- h-BN, (V_B–N_B) defect complex, at the measured lattice, charge +1, spin 1, about C2v symmetry, nucleus: B with 3 N at 1.43 to 1.47 Å, 2.51 Å from the atom with the most spin, mean of 2 alike: DD-PBE0 on HSE06 geometries ¹¹B isotropic HFCC -1.29 MHz, ¹¹B anisotropic hyperfine constant b (A∥ = a + 2b) -0.53 MHz, CQ(¹¹B) 3.55 MHz, spin density integrated over the atom's Voronoi cell 0.019 electrons